1. β-Ga$_{2}$O$_{3}$ (C2/m, no. 12), substitutional Co on the Ga site (CoGa), Ga sublattice position coordinated by 6 O atoms, mean separation 2.00 Å, total spin magnetization 1 μB (charge state +1), 0 μB (charge state 0): hybrid DFT (HSE06) (remark: the spin is unsure; the host also self-traps holes; such barriers missed their lab check, and real ones can be far lower) hole capture barrier E$_{b}$ (classical, CCD, initial charge state q = 0) 0.03 eV, Marcus-theory energy barrier to hole capture, initial charge 0 0.02 eV
2. α-quartz SiO2 (P3221), S on O's site next to interstitial Li, net spin 1 μB at charge 0 and 0 μB at charge -1: HISS (remark: one charge is never the lowest (negative U); such barriers missed their lab check, and real ones can be far lower) ΔE$_{b}$ for electron capture, q = 0 (classical, from potential energy curves along the configuration coordinate) 0.11 eV, Marcus electron-capture barrier, q = 0 0.02 eV, Marcus-theory energy barrier to hole capture, initial charge -1 1.90 eV
3. ZnO, vacancy-Cu pair (VZn–CuZn), spin state with total moment 2 μB for defect charge -1 and 1 μB for defect charge -2, metastable form of the defect at charge -1: hybrid DFT (HSE06) (remark: the carrier changes its orbital on the way; from an extrapolated curve; such barriers missed their lab check, and real ones can be far lower) hole capture barrier E$_{b}$ (classical, CCD, initial charge state q = -2) 0.13 eV
4. InP, substitutional Ta on the In site (TaIn), M$_{tot}$ = 1 μ_B at q = +1, M$_{tot}$ = 2 μ_B at q = 0: DFT (r2SCAN) (remark: from an extrapolated curve; such barriers missed their lab check, and real ones can be far lower) hole capture barrier E$_{b}$ (classical, CCD, initial charge state q = 0) 0.94 eV
5. bixbyite In$_{2}$O$_{3}$, H-C pair (H$_\text{i}$–C$_\text{O}$), M$_{tot}$ = 1 μ_B at q = +2, M$_{tot}$ = 0 μ_B at q = +1: HISS (remark: it has rearranged away from the named sites; one charge is never the lowest (negative U); such barriers missed their lab check, and real ones can be far lower) ΔE$_{b}$ for electron capture, q = +2 (classical, from potential energy curves along the configuration coordinate) 0.02 eV, Marcus electron-capture barrier, q = +2 0.01 eV
6. 4H-SiC, Cl-As pair (ClC–AsSi), hexagonal-site C plus hexagonal-site Si, spin moment 1 μB at q = +1, 0 μB at q = 0: HISS (remark: depends on the cell's size; from an extrapolated curve; such barriers missed their lab check, and real ones can be far lower) hole capture barrier E$_{b}$ (classical, CCD, initial charge state q = 0) 2.39 eV
7. hexagonal La$_{2}$O$_{3}$ (P$\bar{3}$m1, no. 164), substitutional C on the O site (CO), spin state with total moment 1 μB for defect charge +5 and 0 μB for defect charge +4, metastable form of the defect at charge +5: HISS (remark: it has rearranged away from the named sites; one charge is never the lowest (negative U); an unsure charge correction; the host also self-traps holes; such barriers missed their lab check, and real ones can be far lower) hole capture barrier E$_{b}$ (classical, CCD, initial charge state q = +4) 0.05 eV, Marcus-theory energy barrier to hole capture, initial charge +4 0.06 eV
8. GaN, Zn-Cd pair (ZnGa–CdGa), M$_{tot}$ = 2 μ_B at q = 0, M$_{tot}$ = 1 μ_B at q = -1: DD-r2SCAN (remark: from an extrapolated curve; such barriers missed their lab check, and real ones can be far lower) hole capture barrier E$_{b}$ (classical, CCD, initial charge state q = -1) 0.08 eV, Marcus-theory energy barrier to hole capture, initial charge -1 0.03 eV
9. monoclinic ZrO$_{2}$, C at an interstitial site (C$_\text{i}$), spin state with total moment 0 μB for defect charge +4 and 1 μB for defect charge +3, metastable form of the defect at charge +3: DD-r2SCAN (remark: one charge is never the lowest (negative U); the host also self-traps holes; such barriers missed their lab check, and real ones can be far lower) hole capture barrier E$_{b}$ (classical, CCD, initial charge state q = +3) 0.23 eV, Marcus-theory energy barrier to hole capture, initial charge +3 0.31 eV
10. monoclinic HfO$_{2}$, vacancy-Al pair (VO–AlHf), O sublattice position coordinated by 3 Hf atoms, mean separation 2.08 Å, total spin magnetization 0 μB (charge state +1), 1 μB (charge state 0): hybrid DFT (HSE06) (remark: the host also self-traps holes; such barriers missed their lab check, and real ones can be far lower) hole capture barrier E$_{b}$ (classical, CCD, initial charge state q = 0) 2.36 eV, Marcus-theory energy barrier to hole capture, initial charge 0 2.10 eV
11. corundum (Al$_{2}$O$_{3}$), vacancy-vacancy pair (VO–VO), M$_{tot}$ = 0 μ_B at q = +2, M$_{tot}$ = 1 μ_B at q = +1: hybrid DFT (HSE06) (remark: such barriers missed their lab check, and real ones can be far lower) ΔE$_{b}$ for electron capture, q = +2 (classical, from potential energy curves along the configuration coordinate) 2.46 eV, Marcus electron-capture barrier, q = +2 2.29 eV, hole capture barrier E$_{b}$ (classical, CCD, initial charge state q = +1) 1.60 eV, Marcus-theory energy barrier to hole capture, initial charge +1 1.53 eV
12. C (Fd-3m), O on C's site, net spin 0 μB at charge +2 and 1 μB at charge +1: HISS (remark: the carrier changes its orbital on the way; such barriers missed their lab check, and real ones can be far lower) hole capture barrier E$_{b}$ (classical, CCD, initial charge state q = +1) 0.00 eV
13. fluorite CeO$_{2}$, O vacancy (VO), M$_{tot}$ = 1 μ_B at q = +1, M$_{tot}$ = 2 μ_B at q = 0: HISS (remark: from an extrapolated curve; such barriers missed their lab check, and real ones can be far lower) ΔE$_{b}$ for electron capture, q = +1 (classical, from potential energy curves along the configuration coordinate) 0.02 eV, hole capture barrier E$_{b}$ (classical, CCD, initial charge state q = 0) 1.10 eV
14. rutile SnO$_{2}$, substitutional Mg on the Sn site (MgSn), M$_{tot}$ = 1 μ_B at q = -1, M$_{tot}$ = 0 μ_B at q = -2: HISS (remark: such barriers missed their lab check, and real ones can be far lower) ΔE$_{b}$ for electron capture, q = -1 (classical, from potential energy curves along the configuration coordinate) 0.09 eV, Marcus electron-capture barrier, q = -1 0.10 eV, Marcus-theory energy barrier to hole capture, initial charge -2 0.04 eV
15. anatase TiO$_{2}$, substitutional N on the O site (NO), M$_{tot}$ = 0 μ_B at q = +5, M$_{tot}$ = 1 μ_B at q = +4: DFT (r2SCAN) (remark: it has rearranged away from the named sites; one charge is never the lowest (negative U); from an extrapolated curve; such barriers missed their lab check, and real ones can be far lower) ΔE$_{b}$ for electron capture, q = +5 (classical, from potential energy curves along the configuration coordinate) 0.00 eV, Marcus electron-capture barrier, q = +5 0.00 eV
16. α-CaF$_{2}$, H at an interstitial site (H$_\text{i}$), M$_{tot}$ = 1 μ_B at q = 0, M$_{tot}$ = 0 μ_B at q = -1: HISS (remark: one charge is never the lowest (negative U); such barriers missed their lab check, and real ones can be far lower) ΔE$_{b}$ for electron capture, q = 0 (classical, from potential energy curves along the configuration coordinate) 0.39 eV, Marcus electron-capture barrier, q = 0 0.36 eV, hole capture barrier E$_{b}$ (classical, CCD, initial charge state q = -1) 2.32 eV, Marcus-theory energy barrier to hole capture, initial charge -1 2.23 eV